Computed values

compound; space group; method; result
C14H8N6O2; P21/c, No. 14; r2SCAN+rVV10; "electrons per atom (filled shells, N 2p) 3.2; band centre from the valence band top (filled shells, N 2p) -3.92 eV"
ZrTi3N; Pm-3m; r²SCAN; bulk modulus 154 GPa
Sr4Ti3Nb2O15; R-3m, No. 166; HSE06; calculated band gap 3.12 eV
FeGa2Se3S; P1; r²SCAN; "nearest neighbours (Ga–S) 2.30 Å; nearest neighbours (Fe–S) 2.33 Å; nearest neighbours (Ga–Se) 2.41 Å"
Ti2FeNi; P4/mmm, No. 123; r²SCAN; calculated band gap 0.00 eV
FrLa2AgS4; Cmcm, No. 63; HSE06; calculated band gap 2.32 eV
VWF6; R-3, No. 148; r2SCAN+U; "mean spins with what they induce (V) 3 μB; mean spins with what they induce (W) 2 μB"
Ca4Ge5Si2; P2/m; r²SCAN; "wavelength (dip in reflectance) 630 nm; reflectance (dip in reflectance) 45 %"
LaY4; R-3m; r²SCAN; calculated band gap 0.00 eV
Ti4VBi2; I4/mcm, No. 140; r²SCAN; "reflectance (450 nm) 51 %; reflectance (550 nm) 54 %; reflectance (633 nm) 54 %; reflectance (650 nm) 55 %"
Y2Cu16Zn; R3m, No. 160; r²SCAN; states at the Fermi level 0.44 per eV per atom
KTe3O6F; R-3, No. 148; r²SCAN; "mean Bader basin volume (K) 20.3 Å³; mean Bader basin volume (Te) 17.8 Å³; mean Bader basin volume (O) 15.8 Å³; mean Bader basin volume (F) 13.6 Å³"